Simulation summary

We ran PBEsol+SOC on Cr₂As(100) surface (P4/nmm) (film thickness 5.2 Å) (remark: doubtful) and found that its net magnetic moment is 1.3 μB/atom.

We ran LDA on CrAuTe₂ (R3̄m) and found that its net magnetic moment is 0.8 μB/atom.

When SnCo₂Mn₄Si (P4̄m2) is calculated with GGA-PBEsol (remark: doubtful), the net magnetic moment is 0.7 μB/atom.

When AlCo₂Ir(110) surface (P4/mmm) (film thickness 5.5 Å) is calculated with HSE, the net magnetic moment is 1.2 μB/atom.

When Ni₃Pd(010) surface (C2/m) (film thickness 5.2 Å) is calculated with LDA, the net magnetic moment is 0.6 μB/atom.

We ran GGA-PBEsol on AlCo₆Fe₅(001) surface (Immm) (film thickness 11.9 Å) and found that its net magnetic moment is 1.9 μB/atom.

When a (112̄0)-oriented film of CuYP (film thickness ~8 Å, plane indexed on the ordered lattice, Co replacing the outermost Cu atoms) is calculated with HSE, the net magnetic moment is 0.1 μB/atom.

When the (110) surface of Mn2CoAl (P4mm) (4.0 Å film) is calculated with BEEF-vdW, the net magnetic moment is 2.0 μB/atom.